Computed values

When rhombohedral BaBi₂Sc₂Se₇ (R32) is calculated with PBEsol, the hole mass (harmonic mean over directions) is 2.682 m_e. We ran r²SCAN on rhombohedral SrZnSi₂O₆ (R3̄) (on the lattice of SrZnC2O6) and found that its hole mass (harmonic mean over directions) is 1.939 m_e. We ran r²SCAN on monoclinic Rb₄BeAsP (Cm) (remark: doubtful) and found that its hole mass (harmonic mean over directions) is 1.971 m_e. We ran r2SCAN+D3(BJ) on monoclinic C₂F₃N (P2₁/c) (at 1.5 GPa) (remark: doubtful) and found that its hole mass (harmonic mean over directions) is 5.371 m_e. We ran r2SCAN+D3(BJ) on C7H6ClNO2 (P-1) (at 3 GPa) (remark: doubtful: the cell isn't fully relaxed) and found that its hole mass (harmonic mean over directions) is 4.064 m_e. When cubic ZrSi₅N₈ (F4̄3m) (on the lattice of GeSi5N8) is calculated with GLLB-SC, the hole mass (harmonic mean over directions) is 1.508 m_e. When cubic AgBC₄P₄ (P4̄3m) is calculated with HSE03 (remark: doubtful), the hole mass (harmonic mean over directions) is 2.349 m_e. We ran r²SCAN on orthorhombic Pb₃CdS₄ (Pmn2₁) and found that its hole mass (harmonic mean over directions) is 0.156 m_e.